DFT results

compound & symmetry & functional & bulk modulus K [GPa] \\
\hline
Y2PdAl8 & P4/mmm & r2SCAN meta-GGA & 90 \\
Y2RhCuGa4 & Amm2 & r2SCAN meta-GGA & 103 \\